Computed values

With PBEsol ΔSCF on r2SCAN+rVV10 geometries, we obtain for a C atom (in C12H15HfO; bonded to H, 2 C and Hf; one of 8 alike) of the adsorbed product of the step O-Hf(MeCp)2(OMe)* + H2O → O-Hf(MeCp)2(OH)* + MeOH (earlier: Hf(MeCp)2Me(OMe) binds at O-H and loses Me as CH4) on (101) face of alpha-cristobalite SiO2 carrying 4.9 hydroxyls per square nanometre as single silanols (adsorbed at a surface density of 0.61 × 10¹⁴ per cm²) (remark: its lab check passed, but had no case like this; the product may have lower forms) a BE(C 1s) relative to E_vac of the surface prior to adsorption (single-line experimental calibration) of 290.28 eV.